DFT results

According to PET-MAD-S 1.6 (machine-learned potential), the point defect Cu_Au[0] (site 1 of 7) in orthorhombic Au13Cu3 [Amm2, no. 38] (32-atom cell, Au-rich) has an E_f of -0.13 eV.
According to LDA+SOC, the point defect N_O (next to 2 Bi and 1 In) in orthorhombic InBiO4 [Cmmm, no. 65] (1 in 16) has a total spin moment per cell of 1 μ_B, a largest local spin magnetic moment μ_spin of 0.611 μ_B and a maximum on-site orbital magnetic moment (absolute value) of 0.005 μ_B.
According to mBEEF, the point defect Mn_Ir in rhombohedral Ca2IrRh3 [R-3m, no. 166] (1 in 4) has a near-Fermi-level density of states (DOS, window half-width ≈ 0.4 eV) of 0.828 states/eV per atom, a degree of spin polarisation around EF of -0.50 %, a total spin moment per cell of 5.069 μ_B and a largest local spin magnetic moment μ_spin of 4.004 μ_B.
According to v2-sregTM, the (100) surface of Y2AuSi2 [P4/mbm] (10.2 Å film) has a near-Fermi-level density of states (DOS, window half-width ≈ 0.2 eV) of 0.534 states/eV per atom.